With r2SCAN meta-GGA, we obtain for orthorhombic BaLuCuS3 (Cmcm) a calculated band gap of 1.4 eV.